| formula | space group | system | theory | remark | result |
|---|---|---|---|---|---|
| Hf3Mn2Pd | P4/mmm | - | r2SCAN | - | average volume per atom 16 Å^3/atom |
| Au6TeO6 | R-3, #148 | - | PBEsol | - | lowest ω_opt(Γ) (< 0 if imaginary) 47.08 cm-1 |
| CuSc2Mg | P4/mmm, #123 | - | PBEsol | - | lowest ω_opt(Γ) (< 0 if imaginary) 135.7 cm-1; ρph(300 K) in the ab plane 44.24 μΩ-cm; c-axis electron-phonon resistivity at 300 K 33.12 μΩ-cm; e-ph coupling constant 0.420; mean free path of electrons at 300 K 4.389 nm |
| Ti3TaC4 | Cmmm, #65 | - | PBEsol | - | elastic Debye temperature θD 802.6 K |
| La2Rh2Ag | P2/m | -2.4% biaxial strain in the (001) plane | PBEsol | doubtful: it relaxed to a cell whose proportions differ from the given one's by over 8% | average volume per atom 22 Å^3/atom |
| Ca2Pb2IBr7 | Cm, #8 | - | r2SCAN+D3(BJ) | - | mean Pb-site bond distance (CN = 6) 3.051 angstrom |
| VTa2TiC3 | R3m, #160 | - | r2SCAN | - | DOS near EF (about ±0.2 eV) 0.627 states/eV per atom |
| Nb2WMo | P4/mmm | - | WC | - | DOS near EF (about ±0.4 eV) 0.703 states/eV per atom |